We ran HSE on a Ga dangling bond (backed by two As and one O) with added SH near the interface of Al2O3 on cation-terminated In0.5Ga0.5As(001) (0.3 Å into the In0.5Ga0.5As from interface 2, the lower cation-terminated (001) face of In0.5Ga0.5As against Al2O3) (remark: one site in one model; one charge is only metastable; a lower structure may be missing; the passivant also bonds to other atoms; this method missed its lab check) and found that its Et − Ev (0/-1), In₀.₅Ga₀.₅As is 1.15 eV and its Et − Ev (-1/-2), In₀.₅Ga₀.₅As is 1.35 eV.
We ran r²SCAN on Ga vacancy near the interface of coherently strained In₀.₅Ga₀.₅As on InP(001) (5.2 Å into the In0.5Ga0.5As from interface 1, at a site bonded to 4 As) (remark: one site in one model; one charge is only metastable; the defect moves or rebonds away from this site; not converged with the cell's size; the same calculation in HSE06 missed its lab check) and found that its Et − Ev (+3/+1), In₀.₅Ga₀.₅As is -0.40 eV, its Et − Ev (+1/0), In₀.₅Ga₀.₅As is 0.67 eV and its Et − Ev (+1/-3), In₀.₅Ga₀.₅As is 0.32 eV.